DFT results

At the r²SCAN+D3(BJ)+SOC level, Zn3S2Te (#186) shows a hole mass (harmonic mean over directions) of 0.254 m_e. At the rMS-RPBEl level, LaTlSSe (#160) shows a hole mass (harmonic mean over directions) of 0.412 m_e. According to MGGAC, Cs2SnPbSe6 (#1) has a hole mass (harmonic mean over directions) of 1.918 m_e. According to vdW-DF2, Mo3Se2S2Te2 (Cm) has a hole mass (harmonic mean over directions) of 1.111 m_e and an energy of mixing from Mo3S4Te2 and Mo3Se4Te2 in the Cm structure of 8.819 meV/atom.